PBEsol ΔSCF on r²SCAN+rVV10 geometries run on bare cubic TaN(100), distorted, surface Ta atom (bonded to 5 N, and to F of the adsorbate; 0.5 Å below the adsorbate-free surface's top heavy atom; one of 2 alike) beside reacted NF3 (split into N (on Ta) and 3 × F (on Ta)), coverage 0.65 per nm² (remark: its lab check passed, but had no case like this; the thin slab distorts; the surface is metastable, as it has a lower form; the slab is probably too thin, so it may be 0.4 eV off; other products may be lower) finished: XPS chemical shift of Ta 4f7/2 from the substrate component = 0.17 eV
PBEsol ΔSCF on r²SCAN+rVV10 geometries run on O(2×2)/Ru(0001) surface with hcp-site O at 1/4 ML coverage, Ta atom (bonded to 5 Cl, and to O of the surface) of intact adsorbed TaCl5, surface coverage 0.99 nm⁻² (remark: not checked against measurements; less sure for a transition metal in a compound) finished: ΔE_B(Ta 4f7/2) relative to Ta bound to 5 Cl in TaCl5(g), with the adsorbate-free work function φ added to the Fermi-referenced E_B = -3.56 eV